Calculated properties

Compound  Space group  Theory  Remark  Result
tetragonal Sc₄Co₃Ru (113) surface  P4/mmm, #123  DFT-r2SCAN  -  E_vac − EF 3.33 eV
rhombohedral Ag₂Ta₄O₁₁ (112̄0) surface  R3̄c, #167  band alignment (HSE06, as a correction to r2SCAN)  -  ΔEc relative to InP (HSE06) 0.36 eV; HSE06 VBO for holes coming from InP 2.44 eV; lower of the electron and hole barriers from InP (HSE06, most stable facet) 0.36 eV
monoclinic TbTi₄N₆  C2/m, #12  DFT-r2SCAN  4f moments left out  magnetic moment per atom 0.00 μB per atom
orthorhombic LaNiAl₄  Pmma, #51  DFT-r2SCAN  -  energy cost of the most favourable interchange of two atoms of different species 1.53 eV